First-principles data

| compound | symmetry | system | theory | remark | result |
|---|---|---|---|---|---|
| β-Si3N4(10-10) with surface densities of 4.5 nm⁻² for NH2 and 4.5 nm⁻² for NH | - | band of the antisymmetric N-H stretch of hydrogen-bonded NH2 bonded to Si (one mode per cell) at the reacting site after the step N-H* + SiMe3(NMe2) → N-SiMe3* + HNMe2, A_cell = 1.3 nm² | GGA-PBEsol | not checked against measurements; the product may have lower forms; rough, from few k-points | total in-plane IR intensity per cell (both components added) 120 km/mol |
| single Cl adatom supported on a MoSe2 monolayer sheet | - | - | r²SCAN+rVV10 | - | minimum adatom–Se distance at the TS of the lowest-barrier hop 3.02 Å; height h at the TS of the most favorable hop, above the top atom of the clean surface 2.42 Å; Bader charge at the transition state of the lowest-barrier hop -0.45 e; magnitude of the Hirshfeld atomic spin population N↑ − N↓ of the adatom at the easiest hop's saddle point 0.37 μB |
| rutile titanium dioxide | - | point defect Tc_Ti, charge +1, spin 1, about C2 symmetry, nucleus: Ti with 6 O at 1.91 to 2.07 Å, 3.63 Å from the atom with the most spin, mean of 2 alike | DD-PBE0 on HSE06 geometries | - | spin density integrated over the atom's Voronoi cell 0.013 electrons |
| In-Ga-O in the amorphous phase (In:Ga at. ratio 3:1) | - | O atom (bonded to 3 In and 1 Ga; 3.89 Å from the defect) at an O vacancy holding one H (charge +1; as H on metal; the missing O was bonded to 3 In and 1 Ga; nearest metals In at 2.0 Å, In at 2.1 Å, Ga at 2.1 Å, In at 2.7 Å and Ga at 3.7 Å) | HSE06 on r²SCAN geometries | such values missed their lab check; a learned potential made the glass | ¹⁷O quadrupolar coupling constant C_Q 1.51 MHz |
| O interstitial in amorphous Ga-Zn-O (Ga:Zn = 1:2) | - | at a site where it rests at charge 0 as a peroxide ion, with O bonded to Ga at 1.97 Å, Zn at 2.29 Å, and O bonded to Zn at 2.05 Å, Ga at 2.11 Å, Zn at 2.21 Å | HSE | a learned potential made the glass; not checked against measurements, and a related check on crystals missed; a single hole may be bound too weakly; one site in one model | (−/0) level's depth below the conduction band minimum 0.52 eV; (2−/−) level's depth below the conduction band minimum 1.70 eV; (−/0) level relative to the valence band maximum 2.27 eV; (2−/−) level relative to the valence band maximum 1.09 eV |
| monoclinic HfO2 | P21/c | Ca on Hf's site next to S on O's site, charge -1, spin 1/2, on the O site with 3 Hf at a mean 2.08 Å, about C1 symmetry, nucleus: O with 3 Hf at 2.08 to 2.15 Å, 2.57 Å from the atom with the most spin | DD-PBE0 on HSE06 geometries | this charge is never the stable one | Fermi contact hyperfine coupling a_iso of ¹⁷O -7.17 MHz; anisotropic ¹⁷O hyperfine coupling constant b (A∥ = a + 2b) -5.02 MHz; spin density integrated over the atom's Voronoi cell 0.029 electrons |
| amorphous In2O3 | - | In atom (bonded to 5 O; 3.72 Å from the defect) at an O vacancy (charge +2; the missing O was bonded to 3 In; nearest metals In at 2.0 Å, In at 2.1 Å, In at 2.2 Å, In at 3.4 Å and In at 3.6 Å) | HSE06 on r²SCAN geometries | such values missed their lab check, which had only other elements; a learned potential made the glass | ¹¹⁵In C_Q -118 MHz |
| ZrO2:Y (Pca2₁, 12.5% cation-site substitution, 3.12% of O sites vacant for charge balance) | - | epitaxially strained to the (001) plane of the polar phase at -2% biaxial strain, in its own lowest-energy orientation, single Zr28Y4O62 SQS | r²SCAN+rVV10 | not checked against measurements | calculated band gap (counting any defect levels) 3.88 eV |
| gaseous YMeCl2 | - | name: dichloro(methyl)yttrium | binary-encounter-Bethe (BEB) theory on G0W0 levels//ωB97X-D3(BJ) | not checked against measurements | peak value of the total electron ionisation cross-section Q_ion 15.1 Å²; electron energy at which the ionization cross section peaks 67 eV |
| AlN(0001) carrying three F atoms per four outermost-layer Al atoms | - | etch step *AlF + HF(g) → *AlF-F + H (on 1 N) (HF splitting its H-F bond), at a site with one Al that starts bonded to F at 1.67, N at 1.91, N at 1.93 and N at 1.93 Å, 1.00 nm² cell | RPBE//r²SCAN+rVV10 | not checked against measurements; other bonds change too; the polar slab has an unscreened field | reaction energy of the same dissociation, from separated reactants to the lowest product found (bonding may differ from the equation) -0.63 eV |
| Si(100)-(2×1), with one OH and one H on each dimer, and every OH on the same side of the row | - | band of the bend of SiH bonded to three Si (4 modes per cell) at the reacting site after the step O-H* + MoO2Cl2 → O-MoO2Cl* + HCl, 1.2 nm² cell | r²SCAN+rVV10 | not checked against measurements; the product may have lower forms | infrared band strength per cell for out-of-plane polarisation 0.3 km/mol |
| amorphous In-Ga-Zn-O (In:Ga:Zn = 2:3:1) | - | O atom (bonded to 1 In and 2 Ga; 3.21 Å from the defect) at interstitial H (charge -1; as a hydroxyl; nearest metals Ga at 2.5 Å, In at 2.7 Å, Ga at 2.9 Å, In at 2.9 Å and Ga at 3.1 Å) | r²SCAN | not checked against measurements; a learned potential made the glass; metals trap two of the electrons, and in HSE06 such forms are almost never as stable as charge +1; without the cell's charged background, about 0.2 eV higher per unit of positive charge; with the core hole its sign may differ | initial-state ΔBE(O 1s) vs. the O mean in the defect-free film -0.13 eV; defect-induced initial-state shift in the O 1s binding energy of the same atom -0.12 eV |
| purple plague (AuAl2) | Fm-3m, #225 | freestanding 1.1 nm (100) film, 7 atomic planes, top and bottom surfaces terminated by aluminum | PBEsol on rescaled r²SCAN geometries | this method missed its lab check on elements' work functions | electron work function 4.39 eV |
| reaction Ru(cymene)(chd)* → Ru(cymene)* + chd* on Ru(10-15) precovered with 5.9 NH per nm² | - | 1.69 nm² cell, chd: 1,3-cyclohexadiene, cymene: p-cymene | harmonic transition-state theory on r²SCAN+rVV10//rev-vdW-DF2 | the same calculation in rev-vdW-DF2 missed its lab check on clean surfaces' barriers; the layer rearranges into a higher form than its reference, and a lower one may exist; an adsorbate's ring lies on the surface, and has nearly left its metal; an adsorbed state may be short-lived; the search may have missed a lower arrangement of the layer; may be too fast, as any rise to the separated fragments isn't counted | log10 of the forward rate constant in s⁻¹ at 200 °C 9.3; log10 of the forward rate constant in s⁻¹ at 300 °C 10.0; log10 of the forward rate constant in s⁻¹ at 400 °C 10.5 |
| ordered Ga0.25Al0.75P | P-43m, #215 | point defect Cr_Ga, ordered phase of the alloy | DD-RSH-CAM | this method missed its lab check on levels | emission linewidth at 300 K for electron capture by the 0 charge state 0.29 eV |
| Ni(CH2CHCH2)2_ad on the NiSi(111) facet terminated by both Ni and Si and already bearing N(CH3)2 at a surface density of 2.6 nm⁻² | - | lateral cell area: 1.16 nm² | optB88-vdW//rev-vdW-DF2 | the same calculation in rev-vdW-DF2 missed its lab check on clean surfaces; the layer rearranges into a higher form than its reference, and a lower one may exist; it binds differently on the clean surface | change in adsorption energy relative to the clean surface (positive = weaker binding) 1.57 eV |
| additional F atom in a-Ta50Si20N30 | - | one cell, deepest site, neighbors: Ta (2.14 Å), Ta (2.17 Å), Ta (2.20 Å), ZPE excluded | r²SCAN | not checked against measurements; the glass itself settled at a site, which makes this unsure; a most stable site has a host atom moved to another place, and a lower one may have been missed; a learned potential made the glass | solution energy E_s per dissolved atom at the energetically preferred site, from F2 gas -3.34 eV |
| a-GaF3 | - | reaction Ga* + 3 F* + 3 H(Me2amd)(g) → Ga vacancy + Ga(Me2amd)3(g) + 3 HF(g) (Me2amd = N,N'-dimethylacetamidinate) at a top Ga atom (originally bonded to 5 F), A = 1.39 nm² per surface cell | r²SCAN+rVV10 | this method missed its lab check on which materials etch; one site of one small amorphous model | overall energy of reaction per atom etched 3.17 eV |
| amorphous SiC:H with a hydrogen content of 42 at.% (simulation cell Si40C44H60) | - | reaction Si-H + HBr → Si-Br + H2 of one molecule with one Si-H bond, a single 1.48 Å bond taken as typical, Si under attack has 1 Si–H and 3 Si–C bonds, leaving H is bonded to 1 Si | r²SCAN+rVV10 | not checked against measurements; the glass is a bond-switching model | reactant complex energy with respect to the isolated molecule and the empty glass 0.54 eV |
| In-Zn-O in the amorphous phase (In:Zn at. ratio 5:1) | - | O atom (neighbours Zn at 2.01 Å (which has 4 O), In at 2.09 Å (6 O), In at 2.13 Å (6 O), In at 2.35 Å (6 O)), defect-free, melt-quenched sample 1, broadened by 1 eV, energy scale aligned to the experimental peak of ZnO | LAK with a full core hole on r²SCAN geometries | not checked against measurements; a learned potential made the glass | cross section at the 1st of 2 maxima in the O K-edge NEXAFS spectrum 0.96 Mb; maximum cross-section σ_max of O K-edge absorption peak 2 of 2 0.86 Mb |
| beta-Ga2O3 | C2/m | Al on Ga's site next to Li on Ga's site, charge 0, spin 1, on the Ga site with 4 O at a mean 1.84 Å and the Ga site with 6 O at a mean 2.00 Å, about C1 symmetry, nucleus: Al with 6 O at 1.88 to 1.99 Å, part of the defect, 3.65 Å from the atom with the most spin | PBEsol on HSE06 geometries | - | ²⁷Al quadrupolar coupling constant 2.78 MHz; spin density integrated over the atom's Voronoi cell -0.005 electrons |
| O2* dissociation to 2 O* on Ir(211) + 1.6 MeCp/nm² | - | lateral cell area: 1.82 nm² | harmonic transition-state theory on rev-vdW-DF2 | this method missed its lab check on clean surfaces' barriers; any barrier to entering the layer is left out; no saddle was found on the path | log10 of the reactive sticking probability at 300 °C, assuming no blocking by the layer 0.0 |
| Si vacancy near the SiO2/relaxed Si0.25Ge0.75(001) interface | - | at a depth of 0.2 Å in amorphous SiO2 from interface 1, with 2 O and 2 Si nearest neighbors | HSE | one site in one model; a metastable level; the defect moves or rebonds away from this site; includes a wider rearrangement of the stack; not converged with the cell's size; this method missed its lab check | energy of the -1/-2 transition level relative to the valence-band edge of Si0.25Ge0.75 0.56 eV; trap level (-1/-2) below E_C of Si0.25Ge0.75 0.27 eV; E_t − E_v (-1/-2), a-SiO2 4.91 eV; depth of the (-1/-2) defect level below the conduction band edge of amorphous SiO2 2.56 eV |
| amorphous In-Ga-Zn-O (In:Ga:Zn = 5:1:6) | - | In atom (neighbours O at 2.09 and 2.14 Å; H at 2.02 Å; nearest metal Zn at 3.24 Å; 1.59 Å from the defect) with the most spin in its sphere at an O vacancy holding one H (charge 0; as H on metal; the missing O was bonded to 2 In and 2 Zn; nearest metals In at 1.6 Å, In at 2.1 Å, Zn at 2.3 Å, Zn at 3.1 Å and Zn at 3.5 Å) | HSE06 on r²SCAN geometries | a learned potential made the glass; it may ionize in a larger cell; this form is never the stable one in HSE06 | s-orbital spin population in the atom's PAW sphere 0.258 electrons; p component of the local spin magnetization in the PAW sphere 0.084 electrons; spin-up minus spin-down d occupation in the atom's PAW sphere 0.000 electrons |